DFT results

According to r2SCAN, the (11-20) surface of TiCo2Al2 [R3m] (8.2 Å film) (remark: doubtful) has a workfunction of 3.6 eV. According to LDA, the (110) surface of ZrAlMoN3 [I4mm] (8.6 Å film) has a workfunction of 3.4 eV. According to r2SCAN, Sr₅SSe₄ (100) [I4/mmm] (8.7 Å film) has a VBM depth below vacuum of 4.3 eV. According to HSE06, the (001) surface of TlI3 [Pnma] (19.1 Å film) has a calculated direct gap Eg,dir of 2.704 eV. At the HSE06 level, a neutral gallium antisite on the indium site (site 2 of 5) in In₅Ga₃As₈ [Pm] (32-atom cell, from the pure elements) (remark: doubtful: it includes the strain energy of another functional's geometry) shows an E_form of -0.2 eV. According to r2SCAN, substitutional bismuth on the tin site in CdSnPSb [I2₁2₁2₁] (1 in 8) has a lattice parameter a of 6.198 Å, a unit-cell parameter b of 6.307 Å, a c-axis lattice parameter of 12.41 Å, a mean distance between the dopant and its 4 nearest neighbours of 2.840 Å and a per-atom volume change ΔV/V0 of 1.268 %. According to HSE12, the (100) surface of Sc3InN4 [Pmmn] (8.0 Å film) has a VBM depth below vacuum of 4.1 eV. At the HSE06+D3 level, a sheet of PbZnSeTe [P3m1] (1 layer) shows an average electron effective mass of 0.23 mₑ. At the r2SCAN level, the neutral tungsten vacancy in WMo₇ [R3̄m] (32-atom cell, Mo-rich) shows an E_form of 3.1 eV. At the r2SCAN level, CaLa₂Pt₂PdSn₃ (110) [Amm2] (7.9 Å film) shows a mean nearest-neighbour (NN) spacing of 2.786 Å, a height difference between the highest and lowest nuclei in the film of 7.280 Å and a smallest interatomic separation of 2.592 Å. At the PBEsol level, substitutional silicon on the germanium site in Ni₅Ge₃ [P6₃/mcm] (1 in 12) shows an energy of substitution of -0.7 eV. According to r2SCAN, Fe substituting for Cu in infinite-layer SrCuO2 [P4/mmm] (1 in 8) has a spin polarisation in the vicinity of the Fermi level of 34.63 %, a total spin moment per cell of 2.91 μB and a largest local spin magnetic moment μ_spin of 2.924 μB.